{"compound": "MoTa4", "space_group": "#166", "system": "+2.25% uniaxial strain along [11-20], other dimensions held", "method": "HISS", "calculated Eg [eV]": 0.0}
{"compound": "orthorhombic silicon disulfide", "method": "HSE06+D3(BJ)", "calculated Eg [eV]": 3.9}
{"compound": "Ga2InN2As", "space_group": "#156", "system": "at 15 GPa", "method": "r²SCAN", "calculated Eg [eV]": 0.0}
{"compound": "SnOsNbLi", "space_group": "#216", "method": "HSE06", "calculated Eg [eV]": 0.9}